Crystal, Case, Functional, Remark, Quadrupole coupling C_Q of ¹⁷O [MHz]
"InGaZnO4 (amorphous, low density, 5.24 g/cm³)", "O atom (bonded to 3 In and 1 Ga; 3.10 Å from the defect) at an O vacancy (charge +2; the missing O was bonded to 2 Ga and 1 Zn; nearest metals Zn at 2.3 Å, Ga at 2.5 Å, Ga at 2.7 Å, In at 3.3 Å and Ga at 3.8 Å)", LAK on r2SCAN geometries, such values missed their lab check; a learned potential made the glass; includes a lasting rearrangement of the glass, 3.20